When a substitutional antimony impurity at the lead site in Cd1 Pb1 S2 (space group R-3m) (1 in 7) is calculated with GGA-PBE (remark: doubtful: it includes the strain energy of another functional's geometry), the substitution energy is 1.54 eV. When V substituting for Nb in Nb2C (space group P-3m1) (1 in 18) is calculated with GGA-PBE, the substitution energy is 0.35 eV. When a substitutional titanium impurity at the zirconium site in Mo1 N2 Zr1 (space group P3m1) (1 in 9) is calculated with PET-OMat-S (machine-learned potential), the substitution energy is -0.32 eV. When a substitutional arsenic impurity at the sulfur site in Ba1 S1 Se1 (space group Cc) (1 in 8) is calculated with GGA-PBE, the substitution energy is 1.34 eV. We ran PET-OMAD-S (machine-learned potential) on a substitutional antimony impurity at the tin site in Pb1 Se1 Sn1 Te1 (space group R3m) (1 in 7) and found that its substitution energy is 0.71 eV. When Sb substituting for Se in Se (space group P3121) (under -0.8% of biaxial strain in the (0001) plane, 1 in 27) is calculated with GGA-PBE (remark: doubtful), the substitution energy is 0.01 eV. We ran GGA-PBEsol on Mo substituting for Fe in bcc Fe (space group Im-3m) (1 in 32) (remark: doubtful) and found that its substitution energy is 0.06 eV. When Cl substituting for S in WMo3STe7 (space group Pm) (1 in 4) is calculated with r²SCAN (remark: doubtful: it includes the strain energy of another functional's geometry), the substitution energy is 0.32 eV. We ran MACE-MPA-0 (machine-learned potential) on Ba substituting for La in rock-salt LaSb (space group Fm-3m) (1 in 16) and found that its substitution energy is 1.15 eV. We ran PBE+D3(BJ) on a substitutional arsenic impurity at the tellurium site (site 1 of 2) in Pt3 Se4 Te2 (space group P3m1) (1 in 8) and found that its substitution energy is 0.10 eV. We ran DFT-LDA on a substitutional tin impurity at the silicon site (next to 1 Co and 3 Ni) in Co1 Ni3 Si8 (space group Pmmm) (1 in 16) (remark: doubtful: it includes the strain energy of another functional's geometry) and found that its substitution energy is 1.60 eV. When a substitutional cadmium impurity at the gallium site in zinc-blende GaAs (space group F-43m) (1 in 16) is calculated with DFT-LDA (remark: doubtful: it includes the strain energy of another functional's geometry), the substitution energy is 1.02 eV. When a substitutional antimony impurity at the selenium site (site 2 of 4) in Mo1 Se4 W1 (space group P-3m1) (1 in 24) is calculated with PBE+D3(BJ), the substitution energy is 2.17 eV. When Au substituting for Pt in L10 NiPt (space group P4/mmm) (1 in 16) is calculated with r²SCAN (remark: doubtful: it includes the strain energy of another functional's geometry), the substitution energy is 0.62 eV. When As substituting for Te in K3SbTe4 (space group I-43m) (1 in 16) is calculated with DFT-LDA (remark: doubtful: it includes the strain energy of another functional's geometry), the substitution energy is 1.62 eV. We ran r2SCAN+D3(BJ) on a substitutional zinc impurity at the aluminum site (site 4 of 4) in Al4 S1 Se3 (space group P3m1) (1 in 16) and found that its substitution energy is 1.21 eV. We ran WC on a substitutional gallium impurity at the mercury site in Hg1 Sr1 (space group Pm-3m) (1 in 16) (remark: doubtful: it includes the strain energy of another functional's geometry) and found that its substitution energy is -0.47 eV. We ran DFT-LDA on a substitutional gallium impurity at the aluminum site in Al1 In1 N4 Sc2 (space group Pmm2) (1 in 4) (remark: doubtful: it includes the strain energy of another functional's geometry) and found that its substitution energy is 2.09 eV. When a substitutional bismuth impurity at the antimony site in Ag4 Sb2 Sr1 (space group R-3m) (1 in 8) is calculated with GGA-PBEsol, the substitution energy is 0.39 eV. We ran DFT-LDA on a substitutional tellurium impurity at the sulfur site (site 2 of 4) in Nb1 S8 Sn1 W2 (space group P-6m2) (1 in 24) (remark: doubtful: it includes the strain energy of another functional's geometry) and found that its substitution energy is 1.60 eV. We ran GGA-PBEsol on a substitutional rhenium impurity at the chromium site in Cr1 Si2 (space group I4/mmm) (1 in 9) and found that its substitution energy is 0.23 eV. We ran MACE-MPA-0 (machine-learned potential) on a substitutional sulfur impurity at the chlorine site (site 3 of 3) in Cl6 Cs5 Rb1 (space group P-3m1) (1 in 18) and found that its substitution energy is 2.74 eV. We ran SevenNet-0 (machine-learned potential) on Pb substituting for Ta in HfTaMoSi6 (space group P2) (1 in 4) and found that its substitution energy is 4.13 eV. When a substitutional oxygen impurity at the nitrogen site (site 3 of 8) in Ge1 N8 Si5 (space group Pm) (1 in 16) is calculated with SevenNet-0 (machine-learned potential), the substitution energy is -1.33 eV. We ran GGA-PBE on a substitutional yttrium impurity at the hafnium site in Hf1 O4 Sn1 (space group Cmmm) (under -0.8% of biaxial strain in the (010) plane ({110} on the underlying tetragonal axes), 1 in 4) (remark: doubtful: it includes the strain energy of another functional's geometry) and found that its substitution energy is 2.84 eV. When a substitutional indium impurity at the silicon site (next to 4 Sn) in Ge1 Si2 Sn1 (space group Pmm2) (1 in 12) is calculated with r2SCAN+rVV10 (remark: doubtful: it includes the strain energy of another functional's geometry), the substitution energy is 0.55 eV. When a substitutional oxygen impurity at the nitrogen site (site 2 of 6) in In1 N2 Sc1 (space group Cm) (1 in 18) is calculated with r2SCAN+D3(BJ)-ATM (remark: doubtful: it includes the strain energy of another functional's geometry), the substitution energy is -1.99 eV. When Si substituting for N in Li3BN2 (space group I41/amd) (1 in 8) is calculated with r²SCAN (remark: doubtful: it includes the strain energy of another functional's geometry), the substitution energy is 4.83 eV. When a substitutional selenium impurity at the arsenic site in Al4 As1 P3 (space group R3m) (1 in 4) is calculated with PBE+D3 (remark: doubtful: it includes the strain energy of another functional's geometry), the substitution energy is 0.20 eV. When a substitutional copper impurity at the cobalt site in B20 CoSi (space group P2_13) (1 in 16) is calculated with MACE-MPA-0 (machine-learned potential), the substitution energy is 1.64 eV. We ran PET-OMAD-S (machine-learned potential) on a substitutional indium impurity at the magnesium site (16-fold site) in Al12 Mg16 Sc1 (space group I-43m) (1 in 16) and found that its substitution energy is 0.05 eV. We ran DFT-LDA on Cl substituting for O (site 4 of 6) in CdZn5O6 (space group P3m1) (1 in 18) (remark: doubtful: it includes the strain energy of another functional's geometry) and found that its substitution energy is 2.03 eV.